Compound & Space group & Case & Theory & Result \\
\hline
barium tellurite (BaTeO3) & P2_1/m & vacancy on the O sublattice, 2e site (0.85, 0.25, 0.89) & r2SCAN with HSE06 band edges & (2+/0) CTL above the VBM 1.95 eV; (2+/0) CTL below the CBM 1.95 eV; (0/−) CTL above the VBM 3.45 eV; (0/−) CTL below the CBM 0.45 eV \\
Sn2InBi3Se8 & C2/m & - & r2SCAN+rVV10 & average volume per atom 28.3 A^3/atom \\